First-principles data

## zircon-type hafnium silicate, Ni atom occupying a Hf lattice site (NiHf), charge -1, spin 3/2, about Cs symmetry, nucleus: Si with 4 O at 1.62 Å, 2.82 Å from the atom with the most spin
DD-PBE0 on HSE06 geometries results
remark: the isotropic part lacks core polarization
isotropic HFCC of ²⁹Si: 5.45 MHz
²⁹Si anisotropic HFCC A_aniso (A∥ = A_iso + 2A_aniso): 0.53 MHz

## beta-silicon nitride, Cd atom occupying a Si lattice site (CdSi), charge -1, spin 1/2, about Cs symmetry, nucleus: Si with 4 N at 1.64 to 1.77 Å, 3.61 Å from the atom with the most spin, mean of 2 alike
PBEsol on HSE06 geometries results
remark: the isotropic part lacks core polarization
isotropic HFCC of ²⁹Si: 3.29 MHz
²⁹Si anisotropic HFCC A_aniso (A∥ = A_iso + 2A_aniso): -0.29 MHz

## zinc-blende SiGe in F-43m, Zn on Si's site, an ordered alloy, charge 0, spin 1, about C3v symmetry, nucleus: Si with 4 Ge at 2.37 to 2.41 Å, 2.37 Å from the atom with the most spin, mean of 3 alike
r²SCAN on HSE06 geometries results
remark: probably depends on the cell's size; the isotropic part lacks core polarization
isotropic HFCC of ²⁹Si: 1.31 MHz
²⁹Si anisotropic HFCC A_aniso (A∥ = A_iso + 2A_aniso): -0.57 MHz

## 4H-silicon carbide, complex of a Si antisite on the C site and an As atom occupying a Si lattice site (SiC–AsSi), 4H polytype, charge 0, spin 1/2, on the hexagonal site of C and the quasi-cubic site of Si, about Cs symmetry, nucleus: Si with 3 Si at 2.16 to 2.18 Å and 1 As at 2.21 Å, part of the defect, 2.21 Å from the atom with the most spin
PBEsol on HSE06 geometries results
remark: this charge is never the stable one; rough, as it's sensitive to the k-mesh; the isotropic part lacks core polarization
isotropic HFCC of ²⁹Si: -22.3 MHz
²⁹Si anisotropic HFCC A_aniso (A∥ = A_iso + 2A_aniso): -1.17 MHz

## diamond cubic silicon, complex of a substitutional Te impurity and a substitutional Ge impurity (TeSi–GeSi), charge +1, spin 1/2, about C3v symmetry, nucleus: Si with 4 Si at 2.35 to 2.36 Å, 5.73 Å from the atom with the most spin, mean of 3 alike
DD-PBE0 on HSE06 geometries results
remark: probably depends on the cell's size; sensitive to the k-mesh; the isotropic part lacks core polarization
isotropic HFCC of ²⁹Si: -17.6 MHz
²⁹Si anisotropic HFCC A_aniso (A∥ = A_iso + 2A_aniso): -0.28 MHz

## alpha-quartz silica in P3₂21, No. 154, complex of a S atom occupying an O lattice site and a S atom occupying an O lattice site (SO–SO), charge +1, spin 1/2, about C2 symmetry, nucleus: Si with 3 O at 1.59 to 1.60 Å and 1 S at 2.13 Å, 2.13 Å from the atom with the most spin, mean of 2 alike
r²SCAN on HSE06 geometries results
remark: the isotropic part lacks core polarization
isotropic HFCC of ²⁹Si: 15.2 MHz
²⁹Si anisotropic HFCC A_aniso (A∥ = A_iso + 2A_aniso): -0.74 MHz